| Compound | System | Method | Remark | Isotropic hyperfine interaction with the indium-115 nucleus [MHz] | A<sub>min</sub>(¹¹⁵In) (hyperfine principal value of smallest magnitude) [MHz] | ¹¹⁵In hyperfine coupling tensor principal component (intermediate in magnitude) [MHz] | Largest-magnitude principal value of the ¹¹⁵In hyperfine tensor [MHz] |
|---|---|---|---|---|---|---|---|
| amorphous InGaZnO<sub>4</sub> generated with a cooling rate of 270 K/ps | In atom (neighbours O at 2.06, 2.08, 2.14, 2.19 and 2.23 Å; nearest metal Zn at 3.06 Å; 5.03 Å from the defect) at interstitial H (charge 0; as H on metal; nearest metals Zn at 1.7 Å, Zn at 1.7 Å, Zn at 2.6 Å, Zn at 2.7 Å and Zn at 3.0 Å) | LAK on r²SCAN geometries | a learned potential made the glass; the isotropic part lacks core polarization; this form is never the stable one in HSE06 | -20.4 | -19.3 | -20.8 | -21.1 |